| Crystal | Space group | Case | Functional | Remark | Result |
|---|---|---|---|---|---|
| Co1 Ni2 Pd1 | Cmmm, #65 | - | MACE-MPA-0 (machine-learned potential) | - | min. optical phonon freq. at Γ (imag. as negative) 101.3 1/cm |
| Cl1 Cu1 | I41/amd, #141 | - | PBEsol | doubtful | c-axis length 8.836 Å |
| NbGa3 | I4/mmm | - | PW91 | - | ΔHf -0.29 eV/atom |
| Cd1 S2 Zn1 | P-4m2, #115 | (110) in-plane biaxial strain of -0.5% | PBE | - | relative change in the (110) interplanar spacing 0.647 % |
| Hf2 Se6 V1 | - | atomically thin sheet | PBEsol | - | computed bandgap energy 0.00 eV |
| Mg2TiSiO6 | R3 | - | PBE+U | - | electron band mass 2.16 m₀ |
| Nb1 O6 Ta2 | P-3m1, #164 | +2.4% biaxial (0001) strain at constant perpendicular cell length | PBE | - | average DOS within approximately ±0.2 eV of the Fermi level 0.583 states/eV per atom; energy relative to the unstrained structure 21.58 meV atom⁻¹; mean biaxial stress (tension positive) 12.99 GPa |
| Hg3Bi2S2Cl8 | C2/m | - | PBE+D3 | doubtful: it includes the strain energy of another functional's geometry | ΔHf -0.82 eV/atom |